First-principles data

- Na2SnTeO6 [P21/c]: r2SCAN+rVV10 calculated electronic band gap 2.16 eV